Simulation summary

At the HSE12s level, triclinic FrCs3H4O4 (P1) (remark: doubtful: it includes the strain energy of another functional's geometry) shows an energy of mixing from FrHO and CsHO in the Cmc21 structure of 0.841 meV/atom.